Computed values

Compound; Space group; Theory; Result
V2OF8; P2/c; r2SCAN+rVV10; "m_e* (DOS) 15 m0; N_C (300 K) 1.5e+21 per cm³; energy distance from the lowest conduction band to the next 0.00 eV; hole effective mass 20 m0; m*_DOS,h 14 m0; N_V (300 K) 1.3e+21 per cm³"
SrGe2F6; C2/m, #12; r2SCAN+rVV10; "m_e* (DOS) 1.5 m0; N_C (300 K) 4.4e+19 per cm³; energy distance from the lowest conduction band to the next 0.70 eV; hole effective mass 4.2 m0; m*_DOS,h 7.8 m0; N_V (300 K) 5.5e+20 per cm³"
CsVCl3; P63/mmc; r2SCAN+U+rVV10; "m_e* (DOS) 4.7 m0; N_C (300 K) 2.5e+20 per cm³; CB1–CB2 separation within the CBM spin channel 0.00 eV; hole effective mass 14 m0; m*_DOS,h 16 m0; N_V (300 K) 1.5e+21 per cm³"
Fr4Br3Cl; Pm-3m; r2SCAN+rVV10; "m_e* (DOS) 0.34 m0; N_C (300 K) 5e+18 per cm³; energy distance from the lowest conduction band to the next 0.87 eV; hole effective mass 2.0 m0; m*_DOS,h 11 m0; N_V (300 K) 9.6e+20 per cm³"